When Al8As7Sb (Pm) (-1% biaxial strain in the (001) plane) is calculated with PBEsol, the average volume per atom is 23.4 Å³ per atom.

When Y2BiSbO7 (Imma) is calculated with MACE-MPA-0 (machine-learned potential), the ΔH$_{f}$ is -2.54 eV per atom.